crystal & space group & method & remark & magnetization M [Bohr magnetons per atom] \\
\hline
trigonal SnHfCoO$_6$ & #150 & r2SCAN+U+rVV10 & - & 0.0 \\
tetragonal Ca$_4$O$_3$ & #123 & DFT (r2SCAN) & - & 0.0 \\
monoclinic In$_{11}$Ni$_2$Co$_5$ & #5 & DFT (r2SCAN) & the magnetic order is undecided & 0.1 \\
delafossite RhCuO$_2$ & #166 & r2SCAN+rVV10 & - & 0.0 \\
orthorhombic ordered Cs$_{0.25}$Rb$_{0.75}$Au & #25 & DFT (r2SCAN) & - & 0.0 \\
orthorhombic PtMn$_5$As$_2$ & #38 & r2SCAN+rVV10 & the magnetic order is undecided & 0.5 \\
monoclinic CBi & #4 & r2SCAN+rVV10 & - & 0.0 \\
orthorhombic Sc$_3$Si$_4$Bi$_3$ & #47 & r2SCAN+rVV10 & - & 0.0 \\
monoclinic SnMoBa$_2$As$_4$ & #14 & DFT (r2SCAN) & - & 0.0 \\
cubic InAgFr$_2$Br$_6$ & #225 & HSEsol & - & 0.0 \\
VCu2Zn & P4/nmm & DFT (r2SCAN) & - & 0.0 \\
rhombohedral Ni$_3$BBrO$_8$ & #166 & r2SCAN+U & - & 0.0 \\
Zr3Nb2Ge3 & P4bm & DFT (r2SCAN) & - & 0.0 \\
Ru3O8 & P21/c & r2SCAN+U & - & 0.0 \\
tetragonal Zn$_2$NiMnHfGe$_4$ & #115 & DFT (r2SCAN) & - & 0.0 \\
alpha-magnesium sesquicarbide & - & DFT (r2SCAN) & - & 0.0 \\
cubic lithium bromide & #216 & r2SCAN+rVV10 & - & 0.0 \\
cubic Zn$_2$FeTi & #216 & DFT (r2SCAN) & - & 0.3 \\
triclinic MoSc$_3$N$_5$ & #1 & DFT (r2SCAN) & - & 0.0 \\
monoclinic WCs$_4$S$_5$ & #4 & DFT (r2SCAN) & - & 0.0 \\
monoclinic CrTi$_3$C & #11 & DFT (r2SCAN) & - & 0.0 \\
tetragonal ZnCoVTi$_2$Si & #115 & DFT (r2SCAN) & the magnetic order is undecided & 0.1 \\
tetragonal In$_2$BiTe$_4$ & #87 & r2SCAN+rVV10 & - & 0.0 \\
HfTi2Nb5Se12 & P321 & r2SCAN+rVV10 & the magnetic order is undecided & 0.1 \\